Computed values

With rVV10, we obtain for HfPt3Se8 (space group #12) a N(E) within ~0.4 eV of E_F of 0.205 states/eV per atom.

With DFT-r2SCAN, we obtain for Ta2Mo5C3N4 (space group P-6m2) a N(E) within ~0.4 eV of E_F of 0.405 states/eV per atom.

Calculations on a neutral vacancy on the Sc sublattice (VSc) in Sc3ZrO (space group #221) (40 atoms/cell) with DFT-PBEsol yield a N(E) within ~0.4 eV of E_F of 1.259 states/eV per atom.

Calculations on CaPd2Sn (space group #194) with DFT-PBEsol yield a N(E) within ~0.4 eV of E_F of 0.509 states/eV per atom.

Calculations on a neutral Te interstitial (Te(i)) in HfZrTa2Te8 (space group #164) (36 atoms/cell) with HSE06+D3(BJ) (remark: doubtful: the cells may differ in a second way, such as a distortion that only some of them made, so their differences needn't come from the stated change) yield a N(E) within ~0.4 eV of E_F of 0.284 states/eV per atom.

Calculations on substitutional Re (ReNi) in fcc nickel (on 1 of 27 sublattice sites) with DFT-HSE06 (remark: doubtful: the cells may be in different spin or electronic states, so their differences needn't come from the stated change) yield a N(E) within ~0.4 eV of E_F of 0.319 states/eV per atom, a spin polarization near E_F of -23.58 %, a net spin magnetic moment per cell of 25.22 Bohr magnetons and a largest local magnetic moment (spin contribution) of 1.271 Bohr magnetons.

With DFT-HSE06, we obtain for HfZr3Bi4 (space group #59) a N(E) within ~0.4 eV of E_F of 0.479 states/eV per atom.

Calculations on a neutral vacancy on the Ir sublattice (VIr) in Hf2TaIr (space group #123) (32 atoms/cell) with DFT-HSE06 yield a N(E) within ~0.4 eV of E_F of 0.687 states/eV per atom.